Formula & Space group & Case & Theory & Remark & Result \\
\hline
AgTi$_2$ & I4/mmm & under uniaxial strain of -0.5% in the [001] direction & HSE12s & - & D(E) averaged from about 0.2 eV below to about 0.2 eV above E$_F$ 0.389 states/eV per atom; average band velocity magnitude at E$_F$ 5.083 10⁵ m/s; strain energy E$_s$ 0.124 meV/atom; uniaxial stress (+ tensile, − compressive) -0.260 GPa \\
tetragonal yttrium disilicide & - & under uniaxial strain of +1.5% in the [100] direction & MVS & - & D(E) averaged from about 0.2 eV below to about 0.2 eV above E$_F$ 0.406 states/eV per atom \\
monoclinic Sn2SSeTe2 & Pm & - & r²SCAN+rVV10 & - & D(E) averaged from about 0.2 eV below to about 0.2 eV above E$_F$ 0.201 states/eV per atom \\
Hf3C & Immm & on the lattice of Ti3C & MS1 & - & D(E) averaged from about 0.2 eV below to about 0.2 eV above E$_F$ 0.802 states/eV per atom; average band velocity magnitude at E$_F$ 3.313 10⁵ m/s \\
Co$_2$La$_2$I & P-6m2 & - & PBEsol & - & D(E) averaged from about 0.2 eV below to about 0.2 eV above E$_F$ 0.910 states/eV per atom; modulus of rigidity (Hill average) 27.74 GPa; Young's modulus E in the Hill approximation 72.91 GPa; second-order elastic constant C$_{11}$ 109.6 GPa; second-order elastic constant C$_{12}$ 61.41 GPa; second-order elastic constant C$_{13}$ 34.63 GPa \\
MgY2Rh2 & Immm & - & r²SCAN+SOC & - & D(E) averaged from about 0.2 eV below to about 0.2 eV above E$_F$ 0.503 states/eV per atom \\
Ir$_4$TiHf$_3$ & Imm2 & -0.5% biaxial strain parallel to (100) & SCAN & - & D(E) averaged from about 0.2 eV below to about 0.2 eV above E$_F$ 0.584 states/eV per atom \\
Mo$_2$Si$_3$C$_5$ & R3m & - & HSE06 & - & D(E) averaged from about 0.2 eV below to about 0.2 eV above E$_F$ 0.283 states/eV per atom \\
tin & C2/m & - & SCAN & - & D(E) averaged from about 0.2 eV below to about 0.2 eV above E$_F$ 0.070 states/eV per atom \\
Hf$_5$Si & R32 & - & PBEsol & - & D(E) averaged from about 0.2 eV below to about 0.2 eV above E$_F$ 0.672 states/eV per atom \\
Cu$_2$Zn$_3$V & P4/mmm & - & r2SCAN & - & D(E) averaged from about 0.2 eV below to about 0.2 eV above E$_F$ 0.421 states/eV per atom; directionally averaged bare plasma frequency 6.017 eV; ω$_p$ (basal plane) 6.516 eV; c-axis Drude plasma frequency 4.869 eV; bulk resistivity × MFP, directional mean 9.290 10⁻¹⁶ Ω m²; ab-plane ρ × λ 8.185 10⁻¹⁶ Ω m² \\
Zr$_2$Si$_2$TeSe & P4mm & - & LDA & - & D(E) averaged from about 0.2 eV below to about 0.2 eV above E$_F$ 0.154 states/eV per atom \\
PbVO$_2$ & R-3m & under uniaxial strain of +3% in the [1-100] direction & LDA & - & D(E) averaged from about 0.2 eV below to about 0.2 eV above E$_F$ 0.859 states/eV per atom; average band velocity magnitude at E$_F$ 2.300 10⁵ m/s; near-E$_F$ spin polarization 89.44 %; maximum local spin moment 1.669 μB \\
IrAgNiCo & Pmm2 & under uniaxial strain of -1% in the [010] direction & r²SCAN+SOC & - & D(E) averaged from about 0.2 eV below to about 0.2 eV above E$_F$ 0.886 states/eV per atom; maximum local spin moment 2.094 μB; highest atom-resolved orbital moment m$_L$ in absolute value 0.108 μB \\
Ag$_3$LiY$_2$Ba$_2$ & I4mm & - & WC+SOC & - & D(E) averaged from about 0.2 eV below to about 0.2 eV above E$_F$ 0.925 states/eV per atom \\
YAgMgCa & F-43m & uniaxially strained by +3.6% along [110], zero transverse strain & rMS-RPBEl & - & D(E) averaged from about 0.2 eV below to about 0.2 eV above E$_F$ 0.817 states/eV per atom; average band velocity magnitude at E$_F$ 4.362 10⁵ m/s; strain energy E$_s$ 7.388 meV/atom; uniaxial stress (+ tensile, − compressive) 2.318 GPa \\
Sn$_2$CdAs$_2$ & R-3m & - & HSE06 & - & D(E) averaged from about 0.2 eV below to about 0.2 eV above E$_F$ 0.248 states/eV per atom \\
In$_4$PdNi & P4/mmm & - & rMS-RPBEl & - & D(E) averaged from about 0.2 eV below to about 0.2 eV above E$_F$ 0.426 states/eV per atom \\
Al$_3$NiPtCo & P4mm & - & HSE06 & - & D(E) averaged from about 0.2 eV below to about 0.2 eV above E$_F$ 0.234 states/eV per atom \\
Ni$_3$Ti & Pm-3m & fixed TiIr$_3$ cell & TM & doubtful: the average over energy may be far from the value at the Fermi level itself, and can even change the other way & D(E) averaged from about 0.2 eV below to about 0.2 eV above E$_F$ 0.800 states/eV per atom; average band velocity magnitude at E$_F$ 1.300 10⁵ m/s \\
Zr2Zn3In & Pmm2 & - & r2SCAN & - & D(E) averaged from about 0.2 eV below to about 0.2 eV above E$_F$ 0.475 states/eV per atom \\
MgScZr2N & P4/mmm & on the lattice of MgScTi2N & MS-PBEl & - & D(E) averaged from about 0.2 eV below to about 0.2 eV above E$_F$ 0.429 states/eV per atom \\
Zn$_2$Ru$_3$Si & Cmmm & fixed Ru$_3$Al$_2$Si cell & MS0 & - & D(E) averaged from about 0.2 eV below to about 0.2 eV above E$_F$ 0.949 states/eV per atom \\
hcp gallium & - & - & PBEsol & - & D(E) averaged from about 0.2 eV below to about 0.2 eV above E$_F$ 0.386 states/eV per atom; average band velocity magnitude at E$_F$ 16.06 10⁵ m/s; directionally averaged bare plasma frequency 12.70 eV; ω$_p$ (basal plane) 12.64 eV; c-axis Drude plasma frequency 12.82 eV; bulk resistivity × MFP, directional mean 5.180 10⁻¹⁶ Ω m² \\
Ni$_2$ZrLaGe$_2$ & P-3m1 & - & LAK & - & D(E) averaged from about 0.2 eV below to about 0.2 eV above E$_F$ 0.516 states/eV per atom \\
ZnCuBa$_2$ & R3m & pressurized to 1.5 GPa & HSE06 & - & D(E) averaged from about 0.2 eV below to about 0.2 eV above E$_F$ 0.750 states/eV per atom; average band velocity magnitude at E$_F$ 4.291 10⁵ m/s \\
AgSb & Amm2 & - & LDA & - & D(E) averaged from about 0.2 eV below to about 0.2 eV above E$_F$ 0.489 states/eV per atom \\
Co$_2$TaP$_2$ & P-3m1 & - & HSE06 & - & D(E) averaged from about 0.2 eV below to about 0.2 eV above E$_F$ 0.367 states/eV per atom \\
NiPtTe$_4$ & P2/m & - & HSE06+D3(BJ) & - & D(E) averaged from about 0.2 eV below to about 0.2 eV above E$_F$ 0.391 states/eV per atom \\
Zr4RuAlC2 & P-6m2 & - & vdW-DF3-opt2 & - & D(E) averaged from about 0.2 eV below to about 0.2 eV above E$_F$ 0.621 states/eV per atom \\
CuAuPd$_4$ & P4/mmm & - & LDA (VWN) & - & D(E) averaged from about 0.2 eV below to about 0.2 eV above E$_F$ 1.371 states/eV per atom \\
MnCoTe & F-43m & -3% uniaxial strain along [111] & rMS-RPBEl & - & D(E) averaged from about 0.2 eV below to about 0.2 eV above E$_F$ 0.409 states/eV per atom; average band velocity magnitude at E$_F$ 4.759 10⁵ m/s; near-E$_F$ spin polarization 99.07 %; maximum local spin moment 3.703 μB; strain energy E$_s$ 7.245 meV/atom; uniaxial stress (+ tensile, − compressive) -4.292 GPa \\